compound	space group	method	C 2p orbital occupancy per atom	occupied C 2p band center relative to the valence band maximum [eV]	H 1s orbital occupancy per atom	occupied H 1s band center relative to the valence band maximum [eV]	O 2p orbital occupancy per atom	occupied O 2p band center relative to the valence band maximum [eV]
triclinic C₁₆H₁₇N₃O₂	P1̄, no. 2	r2SCAN+rVV10	2.8	-4.60	0.7	-5.80	4.7	-3.03